According to HISS, interstitial O near the a-HfO$_2$/a-InGa$_3$Zn$_2$O$_8$ interface (2.5 Å into amorphous HfO$_2$ from interface 1, bonded to 2 Hf + 1 O at charge +2 and to 3 Hf + 1 Zn at charge -2) (remark: one site in one model; a metastable level in HSE06; the defect moves or rebonds away from this site; the same calculation in HSE06 missed its lab check) has a transition level above valence band of amorphous InGa3Zn2O8 (+1/0) of 1.49 eV and a transition level above valence band of amorphous InGa3Zn2O8 (0/-1) of 3.47 eV. According to DFT (r2SCAN), nitrogen substituting for oxygen near the interface of amorphous Al$_2$O$_3$ on amorphous InGa$_3$Zn$_2$O$_8$ (1.2 Å deep in the a-Al$_2$O$_3$ layer measured from interface 1, bonded to 2 Al and 1 Ga) (remark: one site in one model; the glass itself may hold the carrier; the same calculation in HSE06 missed its lab check) has a transition level above valence band of amorphous InGa3Zn2O8 (0/-1) of 1.14 eV.